Simulation summary

At the RPBE//r2SCAN+rVV10 level, the etch step (*Si)(*SiH)2SiI + HI(g) → (*SiH)2SiI2 + *SiH (HI breaking the Si-Si back bond) on Si(110) surface with each topmost Si atom bonded to one H atom (1.25 nm² cell) (remark: not checked against measurements) shows a pre-reaction adsorption energy (negative = favorable) of 0.08 eV and a product energy relative to the separated reactants of 0.13 eV. According to HSE06-D3(BJ)//r2SCAN+rVV10 with a ωB97M-V cluster correction, the reaction O-Ga(NMe2)2* + H2O → O-Ga(NMe2)(OH)* + HNMe2 (co-reactant's ligand exchange; following O-H* + Ga(NMe2)3 → O-Ga(NMe2)2* + HNMe2; the grafted Ga is bonded to one O and one OH of the surface) on (101) face of α-cristobalite (SiO2) bearing 4.9 single silanols (≡Si–OH) per square nanometre (1.63 nm² cell) (remark: not checked against measurements) has an adsorption energy prior to reaction (negative values indicate binding) of -0.86 eV, a ΔE from infinitely separated reactants to infinitely separated products of -0.21 eV, an energy of the adsorbed products relative to the separated reactants, prior to desorption of -1.46 eV and a desorption energy E_des of the gaseous product of 1.24 eV. According to rev-vdW-DF2//r2SCAN+rVV10, the etch step (*Ge)2(*GeH)Ge(OH) + HCl(g) → (*Ge)2GeCl(OH) + *GeH2 (HCl breaking the Ge-Ge dimer bond) on Ge(100)-(2×1) fully covered by OH–Ge–Ge–H dimers, all oriented the same way within the row (at the Ge that starts bonded to O at 1.80, Ge at 2.44, Ge at 2.45 and Ge at 2.51 Å, whose 2.51 Å bond breaks, 1.28 nm² cell) (remark: not checked against measurements; a proton is already shared or passed in the adsorbed state) has a pre-reaction adsorption energy (negative = favorable) of -0.81 eV. According to r2SCAN+rVV10, the etch step (*N)2SnF2 + HF(g) → (*N)SnF3···*NH (HF adding across the Sn-N back bond; once the site has reacted with 1 HF; Sn in place of the reacting Si atom; the site also has a dative bond to *NH2) on (0001) face of beta-Si3N4 carrying 6.0 NH2 and 6.0 NH groups per square nanometer (1.50 nm² cell) (remark: not checked against measurements) has a pre-reaction adsorption energy (negative = favorable) of -0.87 eV and a product energy relative to the separated reactants of -0.97 eV.